Simulation summary

[r²SCAN] AlAs5In4 (100) surface (I-4, tetragonal), 19.0 Å slab: surface energy = 0.92 J/m^2
[HSE] I2KTl (11-20) surface (R-3m, rhombohedral), 9.8 Å slab: surface energy = 0.14 J/m^2
[AM05] Ni4PdSc5 (110) surface (P4/mmm, tetragonal), 8.9 Å slab (remark: doubtful: it includes the strain energy of another functional's geometry): surface energy = 1.53 J/m^2
[HSE] CaNiSi3 (100) surface (I4mm, tetragonal), 6.1 Å slab (remark: doubtful: it includes the strain energy of another functional's geometry): surface energy = 1.08 J/m^2
[r²SCAN] AsAu2Ba2Sn (11-20) surface (P-6m2, hexagonal), 4.6 Å slab: surface energy = 0.65 J/m^2
[GGA-PBEsol] AgAuPd2Sn4 (11-20) surface (P-3m1, trigonal), 10.4 Å slab: surface energy = 0.96 J/m^2
[r²SCAN+SOC] Sr2Cu2Zn (Immm), (100) surface, 6.3 Å film (remark: doubtful: it includes the strain energy of another functional's geometry): surface energy = 0.75 J/m^2
[HSE] In4PdY5 (101) surface (P4/mmm, tetragonal), 13.8 Å slab (remark: doubtful: it includes the strain energy of another functional's geometry): surface energy = 1.21 J/m^2
[PET-OMat-S (machine-learned potential)] CuNiYZn (11-20) surface (R3m, rhombohedral), 6.2 Å slab: surface energy = 1.30 J/m^2
[GGA-PBEsol] MgRu2Sc3 (110) surface (P4/mmm, tetragonal), 4.5 Å slab: surface energy = 1.59 J/m^2
[r²SCAN] Hf2N4TiZr (010) surface (C2/m, monoclinic), 6.3 Å slab: surface energy = 2.94 J/m^2
[HSE] GeMgO6Y2 (11-20) surface (R-3, rhombohedral), 5.4 Å slab: surface energy = 1.07 J/m^2